Formula, Symmetry, System, Theory, Remark, Result
InP, -, "substitutional Ga impurity at the P site, charge 0, spin 1, about C3v symmetry, nucleus: In with 3 P at 2.54 to 2.57 Å and 1 Ga at 2.69 Å, 2.69 Å from the atom with the most spin, mean of 3 alike", HSE06, the ground state is unsure, atomic spin population (Voronoi partitioning) 0.183 electrons; s-projected spin magnetization within the atom's PAW sphere 0.029 electrons; l = 1 component of the spin population in the atom's PAW sphere 0.154 electrons; d-projected spin magnetization within the atom's PAW sphere 0.021 electrons
HfSiO4, I41/amd, "Y on Hf's site, charge 0, spin 1/2, about C1 symmetry, nucleus: Hf with 8 O at 2.04 to 2.29 Å, 2.11 Å from the atom with the most spin", PBEsol on HSE06 geometries, the defect's images may have set the spin's place, atomic spin population (Voronoi partitioning) -0.008 electrons
ordered Hf0.5Zr0.5O2, "Pc, monoclinic", "substitutional Ta impurity at the Hf site, polar orthorhombic phase, Hf and Zr in alternate (001) planes, charge -1, spin 1, about C1 symmetry, nucleus: Zr with 7 O at 2.05 to 2.33 Å, 3.36 Å from the atom with the most spin", r2SCAN on HSE06 geometries, -, atomic spin population (Voronoi partitioning) 0.050 electrons
zinc-blende GaAs, F-43m, "O on As's site next to interstitial H, charge +1, spin 1/2, about Cs symmetry, nucleus: As with 4 Ga at 2.45 Å, 6.09 Å from the atom with the most spin, mean of 2 alike", DD-PBE0 on HSE06 geometries, this charge is never the stable one, atomic spin population (Voronoi partitioning) 0.018 electrons
3C-SiC, F-43m, "Zn on Si's site, 3C polytype, charge -1, spin 1/2, about C3v symmetry, nucleus: Si with 4 C at 1.88 to 1.89 Å, 3.43 Å from the atom with the most spin, mean of 3 alike", HSE06, -, atomic spin population (Voronoi partitioning) -0.001 electrons; l = 1 component of the spin population in the atom's PAW sphere -0.001 electrons
HfO2, Pca21, "Sr on Hf's site next to Y on Hf's site, charge 0, spin 1/2, about C1 symmetry, nucleus: Hf with 7 O at 2.02 to 2.25 Å, 4.39 Å from the atom with the most spin", PBEsol on HSE06 geometries, "a lower, rearranged state exists; the electron may be partly the host's own", atomic spin population (Voronoi partitioning) 0.002 electrons
hexagonal La2O3, P-3m1, "Ge on La's site next to N on O's site, charge +3, spin 1/2, on the O site with 4 La at a mean 2.39 Å, about C1 symmetry, nucleus: La with 7 O at 2.30 to 2.82 Å, 3.64 Å from the atom with the most spin", HSE06, -, atomic spin population (Voronoi partitioning) 0.003 electrons; l = 1 component of the spin population in the atom's PAW sphere 0.001 electrons; f-electron spin density integrated over the atomic PAW sphere 0.001 electrons
monoclinic ZrO2, P21/c, "W on Zr's site, charge +1, spin 1/2, about C1 symmetry, nucleus: W with 7 O at 1.91 to 2.24 Å, part of the defect and with the most spin", r2SCAN on HSE06 geometries, -, atomic spin population (Voronoi partitioning) 0.737 electrons
zinc-blende Si0.5Ge0.5, -, "complex of a Si-site vacancy and a substitutional Sn impurity at the Ge site, an ordered alloy, charge -1, spin 1/2, about Cs symmetry, nucleus: Ge with 3 Si at 2.40 to 2.46 Å and 1 Sn at 2.94 Å, 3.75 Å from the atom with the most spin", DD-PBE0 on HSE06 geometries, sensitive to the k-mesh, atomic spin population (Voronoi partitioning) -0.015 electrons
alpha-Al2O3, -, "substitutional Au impurity at the Al site, charge -1, spin 1/2, about C1 symmetry, nucleus: Au with 6 O at 2.05 to 2.42 Å, part of the defect and with the most spin", r2SCAN on HSE06 geometries, -, atomic spin population (Voronoi partitioning) 0.540 electrons
beta-Ga2O3, C2/m, "Mo on Ga's site, charge +2, spin 1/2, on the Ga site with 6 O at a mean 2.00 Å, about Cs symmetry, nucleus: Mo with 6 O at 1.90 to 2.09 Å, part of the defect and with the most spin", r2SCAN on HSE06 geometries, -, atomic spin population (Voronoi partitioning) 0.808 electrons
diamond cubic Si, Fd-3m, "Bi on Si's site next to Te on Si's site, charge 0, spin 1/2, about C3v symmetry, nucleus: Bi with 3 Si at 2.62 to 2.63 Å and 1 Te at 3.21 Å, part of the defect, 3.99 Å from the atom with the most spin", HSE06, probably depends on the cell's size, atomic spin population (Voronoi partitioning) 0.011 electrons; l = 1 component of the spin population in the atom's PAW sphere 0.002 electrons; d-projected spin magnetization within the atom's PAW sphere 0.001 electrons